Formula; Space group; Case; Theory; Result
CrAsSe; P213, No. 198; neutral hydrogen in an interstitial position (H_i), 24-atom supercell; r²SCAN; net spin magnetisation per cell 23 Bohr magnetons
pseudobrookite Sc2TiO5; -; (001) facet, film thickness 5.0 Å; PBEsol+DMFT; "largest long-lived d-shell local moment in the paramagnetic state 0.026 Bohr magnetons; maximum instantaneous local moment of a d shell 1.183 Bohr magnetons"